{"compound": "orthorhombic Al4IrY", "space_group": "Cmcm, No. 63", "method": "r²SCAN", "Fermi-level DOS projected onto Y 4d orbitals (per eV per Y atom)": 0.43, "Fermi-level DOS projected onto Ir 5d orbitals (per eV per Ir atom)": 0.25, "Fermi-level DOS projected onto Al 3p orbitals (per eV per Al atom)": 0.19}
{"compound": "tetragonal Ba2SbTe5", "space_group": "I4mm, No. 107", "method": "r2SCAN+rVV10", "Fermi-level DOS projected onto Ba 5d orbitals (per eV per Ba atom)": 0.055, "Fermi-level DOS projected onto Sb 5s orbitals (per eV per Sb atom)": 0.086, "Fermi-level DOS projected onto Sb 5p orbitals (per eV per Sb atom)": 0.29, "Fermi-level DOS projected onto Te 5s orbitals (per eV per Te atom)": 0.020, "Fermi-level DOS projected onto Te 5p orbitals (per eV per Te atom)": 0.27}
{"compound": "Ba2SrLaO4", "space_group": "P2/m", "method": "r²SCAN", "Fermi-level DOS projected onto Ba 5d orbitals (per eV per Ba atom)": 0.60, "Fermi-level DOS projected onto Sr 4d orbitals (per eV per Sr atom)": 0.15, "Fermi-level DOS projected onto La 5d orbitals (per eV per La atom)": 0.31, "Fermi-level DOS projected onto La 4f orbitals (per eV per La atom)": 0.057, "Fermi-level DOS projected onto O 2p orbitals (per eV per O atom)": 0.022}
{"compound": "rhombohedral FeY", "space_group": "R-3m, No. 166", "method": "r2SCAN+rVV10", "Fermi-level DOS projected onto Y 4d orbitals (per eV per Y atom)": 0.66, "Fermi-level DOS projected onto Fe 3d orbitals (per eV per Fe atom)": 0.76}
{"compound": "monoclinic Ga3N3Ta2V4", "space_group": "C2/c, No. 15", "method": "r²SCAN", "Fermi-level DOS projected onto Ta 5d orbitals (per eV per Ta atom)": 0.53, "Fermi-level DOS projected onto V 3d orbitals (per eV per V atom)": 0.82, "Fermi-level DOS projected onto Ga 4s orbitals (per eV per Ga atom)": 0.027, "Fermi-level DOS projected onto Ga 4p orbitals (per eV per Ga atom)": 0.12, "Fermi-level DOS projected onto N 2p orbitals (per eV per N atom)": 0.077}
{"compound": "tetragonal CoInLa2Sn", "space_group": "P4/mmm, No. 123", "method": "r²SCAN", "Fermi-level DOS projected onto Sn 5p orbitals (per eV per Sn atom)": 0.79}
{"compound": "orthorhombic OOsSc3", "space_group": "Cmcm, No. 63", "method": "r²SCAN", "Fermi-level DOS projected onto Sc 3d orbitals (per eV per Sc atom)": 0.81, "Fermi-level DOS projected onto Os 5d orbitals (per eV per Os atom)": 0.27, "Fermi-level DOS projected onto O 2p orbitals (per eV per O atom)": 0.030}
{"compound": "orthorhombic Ce2Cu2LaPd2Si4", "space_group": "Immm, No. 71", "method": "r²SCAN", "Fermi-level DOS projected onto La 5d orbitals (per eV per La atom)": 0.74, "Fermi-level DOS projected onto La 4f orbitals (per eV per La atom)": 0.075, "Fermi-level DOS projected onto Ce 5d orbitals (per eV per Ce atom)": 0.72, "Fermi-level DOS projected onto Ce 4f orbitals (per eV per Ce atom)": 1.53, "Fermi-level DOS projected onto Pd 4d orbitals (per eV per Pd atom)": 0.24, "Fermi-level DOS projected onto Cu 3d orbitals (per eV per Cu atom)": 0.12}
{"compound": "monoclinic AlGe6Nd2", "space_group": "C2/m, No. 12", "method": "r²SCAN", "Fermi-level DOS projected onto Nd 5d orbitals (per eV per Nd atom)": 0.41, "Fermi-level DOS projected onto Al 3p orbitals (per eV per Al atom)": 0.065, "Fermi-level DOS projected onto Ge 4s orbitals (per eV per Ge atom)": 0.043, "Fermi-level DOS projected onto Ge 4p orbitals (per eV per Ge atom)": 0.15}
{"compound": "rhombohedral La3Ni8Y", "space_group": "R3m, No. 160", "method": "r²SCAN", "Fermi-level DOS projected onto La 5d orbitals (per eV per La atom)": 0.35, "Fermi-level DOS projected onto La 4f orbitals (per eV per La atom)": 0.051, "Fermi-level DOS projected onto Y 4d orbitals (per eV per Y atom)": 0.37, "Fermi-level DOS projected onto Ni 3d orbitals (per eV per Ni atom)": 0.34}
{"compound": "MgTiZn6", "space_group": "P4/mmm", "method": "r²SCAN", "Fermi-level DOS projected onto Ti 3d orbitals (per eV per Ti atom)": 1.99, "Fermi-level DOS projected onto Zn 3d orbitals (per eV per Zn atom)": 0.013}
{"compound": "cubic AuMg2Zn", "space_group": "Fm-3m, No. 225", "method": "r²SCAN", "Fermi-level DOS projected onto Au 5d orbitals (per eV per Au atom)": 0.043, "Fermi-level DOS projected onto Zn 3d orbitals (per eV per Zn atom)": 0.003}
{"compound": "rhombohedral IrLa6Pt2Ru", "space_group": "R3, No. 146", "method": "r²SCAN", "Fermi-level DOS projected onto La 5d orbitals (per eV per La atom)": 0.67, "Fermi-level DOS projected onto La 4f orbitals (per eV per La atom)": 0.073, "Fermi-level DOS projected onto Ru 4d orbitals (per eV per Ru atom)": 0.22, "Fermi-level DOS projected onto Ir 5d orbitals (per eV per Ir atom)": 0.15, "Fermi-level DOS projected onto Pt 5d orbitals (per eV per Pt atom)": 0.088}
{"compound": "orthorhombic CrV6W", "space_group": "Cmmm, No. 65", "method": "r²SCAN", "Fermi-level DOS projected onto V 3d orbitals (per eV per V atom)": 1.18, "Fermi-level DOS projected onto W 5d orbitals (per eV per W atom)": 0.47, "Fermi-level DOS projected onto Cr 3d orbitals (per eV per Cr atom)": 0.97}
{"compound": "V5S8", "space_group": "P312", "method": "r2SCAN+rVV10", "Fermi-level DOS projected onto V 3d orbitals (per eV per V atom)": 0.46, "Fermi-level DOS projected onto S 3p orbitals (per eV per S atom)": 0.054}
{"compound": "orthorhombic CoLaSb", "space_group": "Cmcm, No. 63", "method": "r²SCAN", "Fermi-level DOS projected onto La 5d orbitals (per eV per La atom)": 0.90, "Fermi-level DOS projected onto La 4f orbitals (per eV per La atom)": 0.080, "Fermi-level DOS projected onto Co 3d orbitals (per eV per Co atom)": 0.79, "Fermi-level DOS projected onto Sb 5s orbitals (per eV per Sb atom)": 0.006, "Fermi-level DOS projected onto Sb 5p orbitals (per eV per Sb atom)": 0.12}
{"compound": "monoclinic AcOsSi2", "space_group": "P21/m, No. 11", "method": "r²SCAN", "Fermi-level DOS projected onto Ac 6d orbitals (per eV per Ac atom)": 0.42, "Fermi-level DOS projected onto Ac 5f orbitals (per eV per Ac atom)": 0.11, "Fermi-level DOS projected onto Os 5d orbitals (per eV per Os atom)": 0.46, "Fermi-level DOS projected onto Si 3p orbitals (per eV per Si atom)": 0.21}
{"compound": "orthorhombic Ge3Pd2Y2", "space_group": "Cmcm, No. 63", "method": "r²SCAN", "Fermi-level DOS projected onto Y 4d orbitals (per eV per Y atom)": 0.59, "Fermi-level DOS projected onto Pd 4d orbitals (per eV per Pd atom)": 0.34, "Fermi-level DOS projected onto Ge 4s orbitals (per eV per Ge atom)": 0.018, "Fermi-level DOS projected onto Ge 4p orbitals (per eV per Ge atom)": 0.33}
{"compound": "monoclinic NbNi6Zn5", "space_group": "P2/m, No. 10", "method": "r²SCAN", "Fermi-level DOS projected onto Nb 4d orbitals (per eV per Nb atom)": 0.95, "Fermi-level DOS projected onto Ni 3d orbitals (per eV per Ni atom)": 0.49, "Fermi-level DOS projected onto Zn 3d orbitals (per eV per Zn atom)": 0.009}
{"compound": "tetragonal CoFeRh2", "space_group": "P4/mmm, No. 123", "method": "r²SCAN", "Fermi-level DOS projected onto Fe 3d orbitals (per eV per Fe atom)": 0.46, "Fermi-level DOS projected onto Co 3d orbitals (per eV per Co atom)": 0.76, "Fermi-level DOS projected onto Rh 4d orbitals (per eV per Rh atom)": 0.40}
{"compound": "CaMg3Zn3", "space_group": "P21/m", "method": "r²SCAN", "Fermi-level DOS projected onto Ca 3d orbitals (per eV per Ca atom)": 0.78, "Fermi-level DOS projected onto Zn 3d orbitals (per eV per Zn atom)": 0.005}
{"compound": "orthorhombic AlNi2Y6", "space_group": "Immm, No. 71", "method": "r²SCAN", "Fermi-level DOS projected onto Y 4d orbitals (per eV per Y atom)": 0.92, "Fermi-level DOS projected onto Ni 3d orbitals (per eV per Ni atom)": 0.41, "Fermi-level DOS projected onto Al 3p orbitals (per eV per Al atom)": 0.27}
{"compound": "tetragonal LaNi4Zn2", "space_group": "I4/mmm, No. 139", "method": "r²SCAN", "Fermi-level DOS projected onto La 5d orbitals (per eV per La atom)": 0.41, "Fermi-level DOS projected onto La 4f orbitals (per eV per La atom)": 0.068, "Fermi-level DOS projected onto Ni 3d orbitals (per eV per Ni atom)": 0.70, "Fermi-level DOS projected onto Zn 3d orbitals (per eV per Zn atom)": 0.015}
{"compound": "tetragonal Ca2Cu2Y", "space_group": "P4/mbm, No. 127", "method": "r²SCAN", "Fermi-level DOS projected onto Ca 3d orbitals (per eV per Ca atom)": 0.35, "Fermi-level DOS projected onto Y 4d orbitals (per eV per Y atom)": 1.19, "Fermi-level DOS projected onto Cu 3d orbitals (per eV per Cu atom)": 0.050}